Simulation summary

hexagonal SnCoMg2 in P63/mmc, No. 194 (+1% biaxial strain in the (0001) plane) was studied in TPSS, where its theoretical band gap equals 0.00 eV.

orthorhombic AlCsSe2 in Immm, No. 71 (at 8 GPa) was studied in M06-HF, where its theoretical band gap equals 7.92 eV.

orthorhombic SnMgPSb in I212121, No. 24 (on the lattice of MgSnPAs) was studied in r2SCANh, where its theoretical band gap equals 1.34 eV.

wolframite-type zinc tungsten oxide was studied in DFT-HSE06, where its theoretical band gap equals 4.46 eV.

tetragonal Cu3BS4 in I-42m, No. 121 was studied in DFT-r2SCAN, where its theoretical band gap equals 0.00 eV.

Within MN12-SX, triclinic Cd4Mg4Te3SSe4 in P1, No. 1 (on the lattice of Mg4Pb4Te3SSe4) is found to have a theoretical band gap of 1.92 eV.

monoclinic ordered Ba0.2Sr0.8O in C2/m, No. 12 was studied in DFT-HSE06, where its theoretical band gap equals 4.42 eV.

monoclinic Ni4Pt3Co in C2/m, No. 12 was studied in DFT-HSE06, where its theoretical band gap equals 0.00 eV.

Within DFT-HSE06, Ga2AlAs2P in P3m1 is found to have a theoretical band gap of 1.60 eV.

C10H11NTe in P-1 was studied in DD-RSH-CAM, where its theoretical band gap equals 5.10 eV.

Within HSE06+D3, C3H9ClSi in P21/m (+2% biaxial strain in the (100) plane) is found to have a theoretical band gap of 7.19 eV.

Within MS-B86bl, μ-Fe7Nb6 in R-3m, No. 166 is found to have a theoretical band gap of 0.00 eV.